Computed values

When SnPbMgS3 (#156) is calculated with r2SCAN meta-GGA, the elastic-constant Debye temperature TD is 288.9 K.
We ran HSE06 hybrid DFT on PdVS2 (#187) and found that its elastic-constant Debye temperature TD is 430.3 K.